| compound | symmetry | case | functional | remark | result |
|---|---|---|---|---|---|
| tetragonal (P4mm) PbTiO3(001) sandwiched between RuO2-terminated SrRuO3(001) electrodes under short-circuit conditions | - | 17 cation planes thick, ending in PbO, cubic perovskite SrRuO3 strained to fit the film, abrupt single-domain model, with Ca in place of all the outermost cations at its top interface, at the top electrode | PBEsol on r2SCAN+rVV10 geometries | the same calculation in r2SCAN+rVV10 missed its lab check; sensitive to spin; a band edge is near the Fermi level in r2SCAN+rVV10, so carriers may spill into the film; includes any change in the interface's bonding | change in electron barrier height on polarisation reversal (pointing away from the electrode minus towards it) 1.32 eV |
| α-cristobalite SiO2(101) with 4.9 single silanols per nm² | - | reaction B-O-H* + GaMe3 → B-O-GaMe2* + CH4 (next cycle's ligand exchange; following O-H* + BCl3 → O-BCl2* + HCl and then O-BCl2* + H2O → O-BCl(OH)* + HCl and then O-BCl(OH)* + H2O → O-B(OH)2* + HCl; the grafted B is bonded to one O of the surface), 1.63 nm² cell | HSE06-D3(BJ)//r2SCAN+rVV10 with a ωB97M-V cluster correction | not checked against measurements | pre-reaction adsorption energy (negative = energetically favorable) -0.86 eV; reaction energy after byproduct desorption, relative to the separated reactants -1.21 eV; reaction energy from isolated reactants to adsorbed products (before desorption) -1.40 eV; E_des of the gas-phase product 0.19 eV |
| alpha-Al2O3 | R-3c | Ge on Al's site next to N on O's site, charge -1, spin 1/2, about C1 symmetry, nucleus: Al with 6 O at 1.84 to 2.00 Å, 3.42 Å from the atom with the most spin | HSE06 | this charge is never the stable one; the isotropic part lacks core polarization | ²⁷Al isotropic hyperfine coupling constant 13.2 MHz; axial part b of the aluminum-27 hyperfine interaction (A∥ = A_iso + 2b) 1.21 MHz |
| gaseous IrBr3 | - | name: iridium tribromide | G0W0@ωB97X-D3(BJ)//ωB97X-D3(BJ) | not checked against measurements | vertical ionization energy from occupied level 19 (counted from the HOMO, degenerate levels as one) 14.3 eV; vertical ionization energy from occupied level 20 (counted from the HOMO, degenerate levels as one) 14.8 eV; vertical ionization energy from occupied level 21 (counted from the HOMO, degenerate levels as one) 24.4 eV; vertical ionization energy from occupied level 22 (counted from the HOMO, degenerate levels as one) 24.9 eV |
| Ge(100)-(2×1), with one H on each dimer atom, after replacing 1.6 H per nm² by F | - | removal of one surface atom as GeF(g), 1.28 nm² cell | r2SCAN+rVV10 | not checked against measurements; an upper bound | energy required for removal at the least strongly held site found, any ligands being taken from the surface 5.01 eV |
| bilayer of boron phosphide on MoSSe (S-Mo-Se from the bottom) with its upper layer shifted 7/12 of the cell's long diagonal from AbA Ac stacking | - | sites lettered from the bottom, anions in capitals, strained to a common lattice, AbA Ba is at 1/3 | r2SCAN+rVV10 | not checked against measurements | ΔE relative to AbA Ba stacking -14.10 meV per unit cell; interlayer spacing d (between the facing atomic planes) 3.532 Å; electrostatic potential jump from the vacuum below to the vacuum above 895.7 mV |
| wurtzite aluminum nitride | - | Al-site Mn (Mn(Al)), charge 0, spin 2, about C3v symmetry, nucleus: N with 1 Mn at 1.91 Å and 3 Al at 1.91 Å, 1.91 Å from the atom with the most spin | DD-PBE0 on HSE06 geometries | - | isotropic hyperfine parameter A_iso of ¹⁴N -3.29 MHz; dipolar hyperfine coupling T of ¹⁴N (A∥ = A_iso + 2T) -1.84 MHz; ¹⁴N nuclear quadrupole coupling constant 1.84 MHz; net spin within the atom's Voronoi cell -0.074 electrons |
| monoclinic hafnium oxide | - | F–Ca defect pair (F(O)–Ca(Hf)), charge 0, spin 1/2, on the O site with 3 Hf at a mean 2.08 Å, about C1 symmetry, nucleus: O with 1 O at 2.13 Å and 4 Hf at 2.21 to 2.34 Å, 2.13 Å from the atom with the most spin | HSE06 | this charge is never the stable one | ¹⁷O HFC principal value A_ii (lowest in magnitude) -11.4 MHz; intermediate-magnitude principal value of the ¹⁷O hyperfine tensor -12.1 MHz; ¹⁷O A-tensor eigenvalue of largest magnitude -186 MHz; core-polarization contribution to the ¹⁷O isotropic hyperfine coupling constant 49.6 MHz |
| ZnMgSe2 | P-4m2 | Zn-site Al (Al(Zn)), chemically ordered alloy, growth conditions giving the lowest formation energy, Δμ(Al) = -0.1 eV, Δμ(Zn) = 0 eV with respect to elemental Al and Zn | r2SCAN+rVV10 with HSE06 band edges | not checked against measurements | formation energy at the VBM for charge state +1 -1.89 eV; formation energy at the VBM for charge state -1 4.56 eV; ΔH_f (E_F = E_VBM + E_g/2) -0.42 eV |
| attack of OH⁻, accompanied by N(CH3)4⁺, that cleaves the Si–Ge bond of SiH(OH)2-GeH3 (a molecular model of SiGe) in water | - | extra explicit H2O: 3, etchant: 1 mol/L, preassociated, mechanism: associative | B3LYP-D4/C-PCM | this method missed its lab check; ωB97M-V's barriers for Ge and SiGe are far above those from measured etch rates | ΔG at 25 °C from the lower to the upper of the two points defining the ωB97M-V barrier 51.8 kJ/mol |
| isolated In adatom on Hf(0001) at an A step (square microfacet) | - | - | transition-state theory on RPBE with PBEsol's prefactor | the same calculation in r2SCAN+rVV10 missed its lab check on barriers; the slab's magnetism may be an artefact | hop frequency per pathway on the terrace at 25 °C 2.1e+10 s⁻¹; hop frequency per pathway on the terrace at 100 °C 5.4e+10 s⁻¹ |
| clean monoclinic ZrO2(-111) surface | - | F atom (bonded to C, and to Zr of the surface) of intact adsorbed CHF3, at a coverage of 0.75/nm² | r2SCAN on r2SCAN+rVV10 geometries | - | ground-state partial charge on F from Bader analysis -0.68 e; QTAIM charge of F in the presence of the core hole, including the hole's charge 0.04 e; adsorbate Bader electron gain in the core-hole state (overstates charge transfer) 0.10 |
| nickel monoaluminide (NiAl) | Pm-3m | vacancy-mediated migration of Sn, starting from Sn_Ni + V_Ni, lowest-energy pair with Sn moved to the Al site | RPBE on r2SCAN geometries | not checked against measurements; the host rearranges differently round the pair and the lone vacancy | solute–vacancy binding energy (positive = attractive) 0.59 eV |
| AlH(CH3)2 on Al-terminated γ-TiAl(110) with 7.3 I nm⁻² preadsorbed | - | 1.37 nm² of surface per periodic cell | r2SCAN+rVV10//rev-vdW-DF2 | the layer has a lower arrangement that the search missed; the search may have missed a lower arrangement of the layer; may include a further rebuilding of the surface; the slab's lower magnetic state isn't used; a rough estimate, and no saddle; the path's top lies elsewhere | energy required to push the molecule through the adsorbed layer, relative to the gas 0.20 eV |
| gaseous IF2 | - | name: iodine difluoride | binary-encounter-Bethe (BEB) theory on G0W0 levels//ωB97X-D3(BJ) | not checked against measurements | electron energy E_max at peak ionization cross section 90 eV |
| amorphous indium gallium zinc oxide with an atomic ratio of In:Ga:Zn = 10:1:1 | - | O atom (bonded to 4 In; 3.04 Å from the defect) at an O vacancy holding one H (charge -1; as H on metal; the missing O was bonded to 3 In; nearest metals In at 1.8 Å, In at 2.2 Å, In at 2.2 Å, In at 2.9 Å and In at 3.6 Å) | HSE06 on r2SCAN geometries | such values missed their lab check; a learned potential made the glass; it may ionize in a larger cell; metals trap two of the electrons, and in HSE06 such forms are almost never as stable as charge +1 | ¹⁷O quadrupolar coupling constant C_Q -3.01 MHz |